Calculated properties

amorphous InGaZnO4 of low density (5.53 g/cm³), In atom (neighbours O at 2.12, 2.15, 2.26 and 2.28 Å; H at 1.72 Å; nearest metal Zn at 3.24 Å; 1.72 Å from the defect) at interstitial H (charge -1; as H on metal; nearest metals In at 1.7 Å, Ga at 2.9 Å, In at 2.9 Å, Ga at 3.4 Å and Ga at 3.5 Å) / r2SCAN ΔSCF (remark: not checked against measurements; a learned potential made the glass; usually not the lowest form at this charge; includes a lasting rearrangement of the glass; without the cell's charged background, about 0.2 eV higher per unit of positive charge) / In 3d XPS binding energy shift vs. the mean over In atoms in the defect-free film: -0.26 eV